First-principles data

We ran PBEsol ΔSCF on r²SCAN+rVV10 geometries on a C atom (in C2H6GaO3; bonded to 3 H and Ga) of the adsorbed product of the step O-GaMe2* + O3 → O-GaMe(CH2-OOOH)* (earlier: GaMe3 binds at O-H and loses Me as CH4) on (101)-oriented α-cristobalite SiO2 with a single-silanol surface concentration of 4.9 × 10¹⁴ cm⁻² (areal coverage of 0.61 per square nanometer) (remark: its lab check passed, but had no case like this; the product may have lower forms) and found that its C 1s core-electron binding energy (CEBE) from the adsorbate-free substrate's vacuum level on a scale anchored to one measured line is 289.50 eV.